Compound  Case  Functional  Remark  Result
amorphous SiO$_{2}$ surface carrying 4.1 × 10¹⁴ OH/cm²  band of the C-C stretch of CH3 bonded to C (mixed with the C-C stretch of CH2 bonded to C and Si; one mode per cell) at the reacting site after the step O-H* + O-Si(nPr)Cl2* → (O)2Si(nPr)Cl* + HCl (earlier: Si(nPr)Cl3 binds at O-H and loses Cl as HCl), 1.5 nm² per periodic cell  rev-vdW-DF2  not checked against measurements; one small patch, and a learned potential made the glass; the product may have lower forms  IR intensity per cell with the field normal to the surface 7.4 km/mol
amorphous Si3N4 with 4.3 NH2 and 4.3 NH per nm²  band of the antisymmetric Si-N stretch of N bonded to Hf and three Si (the higher in wavenumber of 2 such; 2 modes per cell) at the reacting site after the step N-H* + HfCl4 → N-HfCl3* + HCl, 1.2 nm² cell  PBEsol  not checked against measurements; one small patch, and a learned potential made the glass; the product may have lower forms  IR intensity per cell with the field normal to the surface 16 km/mol
bare Mo(110)  band of the symmetric Mo-O stretch of OH bonded to three Mo (one mode per cell) at the reacting site after the step H2O → OH* + H* (H2O dissociates at a bond to H), 1.1 nm² cell  rev-vdW-DF2  not checked against measurements; the product may have lower forms  IR intensity per cell with the field normal to the surface 0.5 km/mol
Ru(0001) with no preadsorbed species  band of the C-C stretch of CH bonded to two C and Ru (mixed with the bend of CH bonded to two C and Ru; the 4th highest in wavenumber of 4 such; one mode per cell) at the reacting site after the step C5H5* → C5H4* + H* (earlier: Cp is adsorbed alone), 1.0 nm² per periodic cell  rev-vdW-DF2  not checked against measurements; the product may have lower forms  IR intensity per cell with the field normal to the surface 0.0 km/mol
dimerized Si(100) slab (2×1 reconstruction, one terminal H per dimer atom)  band of the antisymmetric deformation of CH3 bonded to N (4 modes per cell) at the reacting site after the step Si-H* + Mo(NtBu)2(NMe2)2 → Si-Mo(NtBu)2(NMe2)* + HNMe2, 1.2 nm² per periodic cell  rev-vdW-DF2  not checked against measurements; the product may have lower forms  IR intensity per cell with the field normal to the surface 2.2 km/mol
amorphous InGaZnO$_{4}$ surface carrying 6.9 × 10¹⁴ OH/cm²  band of the antisymmetric C-H stretch of CH3 bonded to Si (the higher in wavenumber of 2 such; 3 modes per cell) at the reacting site after the step O-H* + O-SiMe2(NMe2)* → (O)2SiMe2* + HNMe2 (earlier: SiMe2(NMe2)2 binds at O-H and loses NMe2 as HNMe2), 1.2 nm² per periodic cell  PBEsol  not checked against measurements; one small patch, and a learned potential made the glass; the product may have lower forms; rough, from few k-points  I$_{IR}$ per cell (in-plane, x + y) 38 km/mol
hydroxylated m-HfO$_{2}$(-111) (2.3 terminal OH and 2.3 μ-OH per nm²)  band of the skeletal bend at C bonded to C and two O (mixed with the skeletal bend at C bonded to C and three F; one mode per cell) at the reacting site after the step OH* + CF3COOH → O2CCF3* + H2O, 1.3 nm² per periodic cell  rev-vdW-DF2  not checked against measurements; the product may have lower forms  IR intensity per cell with the field normal to the surface 1.2 km/mol